DFT results

crystal & symmetry & system & theory & remark & E$_{surf}$ [J/m^2] \\
\hline
MgZnSSe & P3m1, no. 156 & (11$\bar{2}$0)-oriented surface, 10.1 Å thick film & DFT-LDA & doubtful: it includes the strain energy of another functional's geometry & 0.45 \\